First-principles data

At the optB88-vdW//rev-vdW-DF2 level, the reaction Ru(OH)* + H* → Ru* + H2O* on Ru/Si-terminated CsCl-type RuSi(110) (remark: this method puts whole depositions too far uphill) shows a ΔE of reaction with adsorbates at infinite separation of 0.59 eV.
According to r2SCAN+rVV10//rev-vdW-DF2, the surface reaction CH3C(O)CHC(CH2)O(ads) + O(ads) → CH2C(O)CHC(CH2)O(ads) + OH(ads) on Pt(111) (remark: not checked against measurements) has a ΔE of reaction with adsorbates at infinite separation of -0.12 eV.